DFT results

Formula & Symmetry & System & Method & Calculated bandgap energy [eV] \\
\hline
Li3UO4 & I4/mmm & +2% uniaxial strain along [100] & HISS & 5.2 \\
ReFeCo & P3m1 & - & HSE06 & 0.0 \\